Simulation summary

gas-phase dissociative ionization e⁻ + Zr(OMe)3(OSiMe3) → Zr(OMe)2(OSiMe3) + OCH3⁺ (rearranged) + 2 e⁻
functional: B2GP-PLYP-D3(BJ)//ωB97X-D3(BJ)
remark: not checked against measurements
thermodynamic threshold (T = 0 K): 12.14 eV

free-standing HfO2 slab (parent phase: monoclinic P21/c, orientation: (111), cation layers: 6), bare, doped with 1 La for Hf and 1 interstitial H per 49 Å² cell, dopants in the middle layers
functional: r2SCAN on r2SCAN+rVV10 geometries
remark: not checked against measurements
dissolution energy of hexagonal La2O3 together with H2O (displaced host cations form monoclinic HfO2): 1.022 eV per La
unsigned change in vacuum-level step relative to the undoped film: 0.05 eV

ordered Hf0.5Zr0.5O2 (Pc), point defect N_i, net magnetization 1 μB (q = +4), 0 μB (q = +3), metastable geometry for q = +4
functional: HISS
remark: one charge is never the lowest (negative U)
ΔQ (+4/+3): 3.47 amu^½ Å
largest atom displacement on changing charge state, +4/+3: 0.17 Å

clean InP(111)A-2×2, reaction As4(g) → As4* (adsorption of a growth species), 1.80 nm² cell
functional: ωB97M-V//r2SCAN+rVV10
remark: not checked against measurements
energy change on adsorption ΔE: -0.74 eV

antipolar Pbca phase of Hf0.5Zr0.5O2 with Y and Ta substituted on 6.25% and 6.25% of the cation sites, respectively, epitaxially strained to the (001) plane of the polar phase at 0% biaxial strain, in its own lowest-energy orientation, single Hf14Zr14Y2Ta2O64 SQS
functional: r2SCAN+rVV10
Bader charge of Y (average): 2.25 e
Bader charge of Hf (average): 2.73 e
Bader charge of Zr (average): 2.69 e
Bader charge of Ta (average): 3.04 e
Bader charge of O (average): -1.35 e

(110)-oriented MgF2 surface, ligand transfer F* + AlCl(CH3)2 → Cl* + AlF(CH3)2, which hands Cl to a top Mg atom (originally bonded to 5 F), 1.58 nm² surface cell
functional: rev-vdW-DF2//r2SCAN+rVV10
remark: not checked against measurements
ΔE_ads before reaction (negative if bound): -1.68 eV

gaseous MoCp(NO), name: (cyclopentadienyl)(nitrosyl)molybdenum
functional: G0W0@ωB97X-D3(BJ)//ωB97X-D3(BJ)
remark: not checked against measurements; a ground state's spin is unsure; spin-contaminated
electron binding energy of occupied level 19, numbered downward from the highest with degenerate levels taken together: 27.3 eV
electron binding energy of occupied level 20, numbered downward from the highest with degenerate levels taken together: 33.3 eV

non-crystalline Ni45Al30O25, MQ structure, ferromagnetic initial magnetization
functional: PBEsol
remark: its elements have begun to separate, so it may depend on the cell's size; a learned potential made the glass
density d: 5.57 g/cc

Si_Ga substitutional defect near the Si3N4/Al0.25Ga0.75N interface, polar-face model, in Al0.25Ga0.75N, 3.2 Å from the metal-polar Al0.25Ga0.75N(0001)/Si3N4 interface (no. 1)
functional: TASK
remark: one site in one model; shallow levels aren't counted
stable charge state at the VBM of Al0.25Ga0.75N: 1 e
q (E_F at Al0.25Ga0.75N CBM): -1 e

β-Si3N4(10-10) with 4.5 NH2 and 4.5 NH per nm², band of the N-H stretch of hydrogen-bonded NH bonded to Hf and Si (one mode per cell) at the reacting site after the step N-H* + HfCl4 → N-HfCl3* + HCl, 1.3 nm² cell
functional: r2SCAN+rVV10
remark: the product may have lower forms
d_avg of the bonds involved in the stretching mode: 1.021 Å
Cartesian harmonic force constant k coupling the two atoms along their bond: 38.3 eV/Å²
length of the H···N hydrogen bond: 2.11 Å

glassy La2Si2O7, reaction La-O + CH3OH → La-OCH3 + H-O of one molecule with one La-O bond, one 2.36 Å bond, chosen for its low-lying saddle point, between the attacked La (bonded to 6 O) and the leaving O (bonded to 1 Si and 2 La, at 101° and 165° to the bond)
functional: r2SCAN+rVV10
remark: not checked against measurements; a learned potential made the glass; other bonds change too; the search is unsure in glasses with a metal
energy of the unreacted molecule adjacent to the bond vs. the isolated molecule and guest-free glass: -1.03 eV

CO2* → CO* + O* on Ir(211) precovered with 5.5 O/nm², surface cell area 1.09 nm²
functional: harmonic transition-state theory on RPBE//rev-vdW-DF2
log10 of the reverse rate coefficient in s⁻¹ per surface site at 300 °C, for unit coverages of the reacting species: 0.3
log10 of the reactive sticking coefficient at 300 °C, neglecting site blocking by the layer: -16.5

aqueous oxidation of the Ge-Ge bond of Ge(OH)2-Ge on an edge of a ten-atom cage cut from germanium and capped with H, as on a (100) face (a cluster model of germanium) by HO2⁻, with 3 extra water molecules treated explicitly, 1 mol L⁻¹ etchant, oxidation via a multistep mechanism
functional: ωB97M-V/SMD//B3LYP-D4
remark: this method missed its lab check; ωB97M-V's barriers for Ge and SiGe are far above those from measured etch rates
gas-phase electronic contribution to the activation free energy at 25 °C: -104.5 kJ/mol
contribution of implicit solvation to the free energy of activation at 25 °C: 108.3 kJ/mol
zero-point vibrational energy (ZPVE) contribution to the Gibbs energy of activation at 25 °C: 6.2 kJ/mol
thermal enthalpy correction to ΔG‡ (excluding ZPE) at 25 °C: 0.2 kJ/mol
entropic contribution (−TΔS‡) to the Gibbs free energy of activation at 25 °C: 57.2 kJ/mol

monoclinic ZrO2 (P21/c), Ga on Zr's site next to Nb on Zr's site, charge -1, spin 1/2, about C1 symmetry, nucleus: Nb with 7 O at 1.99 to 2.28 Å, part of the defect and with the most spin
functional: DD-PBE0 on HSE06 geometries
remark: transition-metal guests' couplings missed their lab check; the orbital term is left out, and may be large
axial part (A∥ − A_iso)/2 of the niobium-93 hyperfine tensor: 107 MHz

abstraction SiCl(CH3)3(g) + O(g) → SiCl(CH2)(CH3)2(g) + OH(g)
functional: PW6B95-D3(BJ)//ωB97X-D3(BJ)
enthalpy of reaction at 298 K: -2.4 kJ/mol

tetragonal PbTiO3 (P4mm), Cd on Pb's site
functional: r2SCAN with HSE06 band edges
only stable charge state q: 0.00 e

amorphous In-Zn oxide (In:Zn = 1:3), O atom (neighbours Zn at 2.02 Å (which has 4 O), Zn at 2.03 Å (4 O), In at 2.20 Å (5 O), In at 2.24 Å (6 O)), defect-free, quenched sample 6
functional: r2SCAN
remark: not checked against measurements; a learned potential made the glass
O 1s BE shift (initial state only) vs. mean O BE of the defect-free film: -0.04 eV

α-cristobalite SiO2(101) surface with 4.9 single silanol groups per nm², band of the O-H stretch of weakly hydrogen-bonded OH bonded to Si (the lower in wavenumber of 2 such; one mode per cell) at the reacting site before the step O-Hf(C5H5)2Cl* + H2O → O-Hf(C5H5)2(OH)* + HCl (earlier: HfCp2Cl2 binds at O-H and loses Cl as HCl), cell area 1.6 nm²
functional: r2SCAN+rVV10
remark: such values missed their lab check in r2SCAN+rVV10; rough for a hydrogen-bonded group
anharmonic frequency (Morse estimate): 3466 cm-1

zinc-blende gallium phosphide (F-43m), nearest-neighbor V_Ga–N_P pair, lowest-energy structure taken separately for each charge
functional: HSE06
remark: not checked against measurements
min eig(P_ij), elastic dipole tensor, q = -3, E_F − E_VBM = 0 (positive for expansion): -15.8 eV
intermediate principal value of the elastic dipole tensor (positive = expansive) for charge state -3, Fermi level at the VBM: -15.8 eV
highest principal component of the elastic dipole tensor, P_max (charge state -3, Fermi level at the valence band maximum, positive for expansion of the host): -8.6 eV

gallium arsenide (F-43m), Ge on As's site at the As core of the perfect 60° dislocation, Burgers vector 1/2⟨110⟩, line along ⟨110⟩, glide plane (111), core structure: glide set, with a 5/7 ring and a single period, one defect per 16.0 Å of line
functional: r2SCAN
remark: this method missed its lab check in Si; includes the potential of a charged line, which depends on the cell
defect–dislocation interaction energy, attraction counted as positive, Fermi energy 0.16 eV above the valence band edge: 1.28 eV
defect–dislocation interaction energy, attraction counted as positive, Fermi energy 0.72 eV above the valence band edge: 0.23 eV

the gas-phase dissociative ionization e⁻ + GeCl2(OMe2) → GeCl2 + Me2O⁺ + 2 e⁻
functional: CCSD(T)//ωB97X-D3(BJ)
remark: not checked against measurements
thermodynamic threshold (T = 0 K): 10.62 eV

NiSi(010) (clean surface, Pnma indexing, b = shortest axis), surface Si atom (bonded to 4 Ni and Si, and to N of the adsorbate; 0.1 Å above the adsorbate-free surface's top heavy atom) beside intact adsorbed SiH2(NHtBu)2, adsorbed at an areal density of 0.44/nm²
functional: PBEsol ΔSCF on r2SCAN+rVV10 geometries
remark: its lab check passed, but had no case like this; the thin slab distorts; the surface is metastable, as it has a lower form
BE(Si 2p3/2) relative to the Fermi edge with single-line experimental calibration: 100.08 eV
Si 2p3/2 BE shift from the substrate signal: 0.32 eV

hafnium oxide (Pca2_1), nearest-neighbor Si_Hf–Si_Hf pair, charge -1, spin 1/2, about C1 symmetry, nucleus: O with 3 Hf at 2.07 to 2.12 Å, 2.85 Å from the atom with the most spin
functional: r2SCAN on HSE06 geometries
remark: this charge is never the stable one; the electron may be partly the host's own
electric quadrupole interaction constant eQV_zz/h of O-17: 1.64 MHz
site spin magnetisation (Voronoi-cell integration): 0.068 electrons

glassy ZrSiO4, one Ar atom, at one cell's bottleneck, in a ring of 3 Zr, 3 Si and 6 O atoms, centred 0.77 Å from the nearest atom of the undisturbed glass, closest contact Ar to O 2.54 Å
functional: r2SCAN+rVV10
remark: not checked against measurements; a learned potential made the glass; bonds of the glass change
percolation barrier for permeation through the glass, measured from the free gas: 3.90 eV
migration barrier from the lowest-energy site to the highest saddle point on the most favorable path through the glass: 3.44 eV
zero-point energy (ZPE) correction to the energy barrier for permeation: 0.03 eV